PET-OMAD-S+D3(BJ) (machine-learned potential) run on MoSe2 (molybdenum(IV) selenide), free-standing 2D crystal, two layers, turned 180°, Se over a hollow finished: bilayer E_bind per unit area = 0.825 J/m²
PBE0 run on Al3SbAs2 (No. 156) finished: calculated bandgap energy = 2.0 eV
LDA run on VSnSe2S2 (P-3m1), 4 + 4 superlattice finished: net magnetic moment μ = 0.2 μB per atom
PBE+D3(BJ) run on InGaSe2, sheet, two layers, parallel, Se over In finished: calculated minimum vertical band gap = 1.097 eV
r²SCAN+rVV10 run on HfSSe (No. 12) (remark: doubtful: it includes the strain energy of another functional's geometry) finished: E_form = -1.7 eV per atom
PBE+D3(BJ) run on BiSbSeTe2, free-standing 2D crystal, two layers, turned 180°, Te over Se (remark: doubtful) finished: IP = 4.8 eV
PW91 run on RuOs (No. 187), 3 + 3 superlattice finished: atomic volume = 14 Å³/atom
PBEsol run on LiAg3 (No. 139) finished: near-Fermi-level density of states (DOS, window half-width ≈ 0.4 eV) = 0.279 states/eV per atom
PBE run on ScInAlN3 (Imm2) finished: a-axis length = 3.127 Å, b = 4.529 Å, lattice constant c = 9.402 Å, crystal density = 5.706 g/cm3, average distance from each atom to its closest neighbor = 2.141 Å, average nearest-neighbor distance around Al (CN = 6) = 2.155 Å
optB88-vdW run on NiAs-type nickel bismuthide (remark: doubtful: it includes the strain energy of another functional's geometry) finished: E_form = 0.0 eV per atom; vs observed: formation enthalpy -1.85 kcal/mol (298 K)
PBEsol run on GaAlAsP (No. 115), 4 + 4 superlattice finished: calculated bandgap energy = 1.1 eV
PBE run on SnGeSi2O8 (No. 6), 1 + 1 superlattice finished: hole effective mass (harmonic mean over directions) = 1.419 mₑ
optB88-vdW run on BiSbSTe2, free-standing 2D crystal finished: IP = 5.3 eV
PBE+D3(BJ) run on InTe, sheet, two layers, parallel, Te over In finished: IP = 5.0 eV
PET-OMat-S (machine-learned potential) run on CaLaPbSn5 (No. 47), 2 + 2 superlattice finished: E_form = -0.5 eV per atom
LDA run on In3GaSe2S2 (No. 156) finished: hole effective mass (harmonic mean over directions) = 0.182 mₑ
PBE run on IrNiPtCu3 (No. 156), 2 + 2 superlattice finished: crystal density = 13.36 g/cm3, average distance from each atom to its closest neighbor = 2.585 Å, a-axis length = 2.669 Å, lattice constant c = 25.65 Å, average nearest-neighbor distance around Pt (CN = 12) = 2.708 Å, average nearest-neighbor distance around Ni (CN = 12) = 2.606 Å
revTPSS run on Ti2PdPtGeSi (No. 115), 2 + 2 superlattice finished: atomic volume = 17 Å³/atom
HSEsol run on SnO2 (tin(IV) oxide), free-standing 2D crystal, two layers, turned 180°, O over Sn finished: calculated bandgap energy = 3.7 eV
PBEsol run on Th2N2BrCl (No. 99), 1 + 1 superlattice finished: relative permittivity ε_r (electronic contribution, averaged over directions) = 6.355, isotropically averaged refractive index n(λ → ∞) = 2.521, optical birefringence (extraordinary minus ordinary) = -0.171
LDA run on VTe2 (vanadium(IV) telluride), free-standing 2D crystal, two layers, turned 180°, Te over a hollow finished: max. atomic spin moment m_s = 0.716 μ_B
PET-OMAD-S (machine-learned potential) run on ordered Al0.5Ga0.5P (No. 115), 4 + 4 superlattice finished: atomic volume = 20 Å³/atom
LDA run on TiSnSi2Ge4 (P2221), 2 + 2 superlattice finished: near-Fermi-level density of states (DOS, window half-width ≈ 0.4 eV) = 0.394 states/eV per atom
SevenNet-0 (machine-learned potential) run on CoNiTa4 (No. 129), 2 + 2 superlattice finished: atomic volume = 17 Å³/atom
MACE-MPA-0 (machine-learned potential) run on ordered Sn0.125Ge0.125Si0.75 (No. 156), 2 + 2 superlattice finished: atomic volume = 23 Å³/atom
HSE06@PBE run on InS (indium(II) sulfide), free-standing 2D crystal, two layers, turned 180°, S over In finished: calculated bandgap energy = 2.2 eV
PBEsol run on AgLi2Bi (No. 225) (remark: doubtful: the cell's symmetry or starting geometry may have kept it from a lower structure) finished: E_form = -0.4 eV per atom
optB88-vdW run on KLaTi2O6 (No. 25) finished: atomic volume = 12 Å³/atom
PBEsol run on Sc2AlGaN4 (No. 156), 1 + 1 superlattice finished: crystal density = 4.021 g/cm3, average distance from each atom to its closest neighbor = 1.962 Å, a-axis length = 3.342 Å, lattice constant c = 10.36 Å, average nearest-neighbor distance around Al (CN = 4) = 1.961 Å, average nearest-neighbor distance around Ga (CN = 4) = 1.990 Å
PET-OMat-S (machine-learned potential) run on ordered Ti0.5Zr0.5N (No. 12) finished: atomic volume = 11 Å³/atom
SevenNet-l3i5 (machine-learned potential) run on TiCrCoNiSb2 (R3m), 1 + 1 superlattice finished: elastic modulus C44 = 46.64 GPa, highest zone-center phonon frequency of the computed cell = 239.1 cm⁻¹
r2SCAN run on TaNb2C3 (No. 8) finished: near-Fermi-level density of states (DOS, window half-width ≈ 0.4 eV) = 0.721 states/eV per atom